Computed values

ZrPtPd2 (P4/mmm) was studied in PBEsol, where its ΔEf equals -0.93 eV per atom.
CsKPdCl4 (Pmmm) was studied in PBEsol, where its ΔEf equals -1.45 eV per atom.
MoAg8 (I4/mmm) was studied in PBEsol (remark: without LO-TO splitting), where its ω_max(Γ) equals 174 cm-1.
Within GFN1-xTB (tight binding), Ga4Al3PAs6 (R3m) (+3% uniaxial strain along [0001]) is found to have an E_strained − E_unstrained of 6.098 meV/atom and an axial stress under uniaxial loading (tensile positive) of 2.825 GPa.
YInGe2O7 (C2) (+2% biaxial strain in (001), no Poisson relaxation) was studied in HSE06+BSE, where its BSE refractive index at 589 nm equals 1.965.
MgIn2Se4 (I-42m) (+0.8% biaxial strain in the (110) plane) was studied in HISS, where its calculated lowest direct bandgap equals 2.392 eV, its E_strained − E_unstrained equals 0.811 meV/atom and its avg. in-plane stress (+ = tension) equals 0.570 GPa.
Within r2SCAN, BaSrCu3O5 (Amm2) (-1% biaxial strain parallel to (001)) is found to have a near-Fermi-level density of states (DOS, window half-width ≈ 0.2 eV) of 0.319 states/eV per atom, an E_strained − E_unstrained of 1.438 meV/atom and an avg. in-plane stress (+ = tension) of -1.584 GPa.
CsInTe2 (I-4m2) was studied in GW (G₀W₀@HSE06), where its calculated lowest direct bandgap equals 2.026 eV.
Within GAM, CsAg2Cl3 (Immm) (cell parameters taken from RbAg2Cl3) is found to have a min. optical phonon freq. at Γ (imag. as negative) of 19.84 cm-1, a one-third of the trace of the high-frequency dielectric tensor of 3.229 and a long-wavelength index of refraction (isotropic average) of 1.797.
Within PBEsol, ordered FrCs0.5Rb0.5PtH2 (Amm2) (remark: doubtful) is found to have a one-third of the trace of the high-frequency dielectric tensor of 5.458 and a long-wavelength index of refraction (isotropic average) of 2.336.
Within PBEsol, NiCu5 (P-6m2) is found to have an intrinsic resistivity at 300 K of 2.9 μΩ-cm.
Within PBEsol, VRh2Ir (P4/mmm) is found to have a near-Fermi-level density of states (DOS, window half-width ≈ 0.2 eV) of 0.555 states/eV per atom, an average Fermi velocity of 4.947 10⁵ m/s, a VRH shear modulus G of 196.6 GPa, a Young's modulus (Voigt–Reuss–Hill average) of 487.0 GPa, a stiffness matrix element C11 of 495.6 GPa and a stiffness matrix element C12 of 225.0 GPa.